We ran HSE06 on CoRu5Ni6Cu3 [P31m] (remark: doubtful) and found that its Co2Ni2Cu–Ru2Ni2Cu mixing energy (P-3m1 endmembers as reference) is -76.25 meV/atom.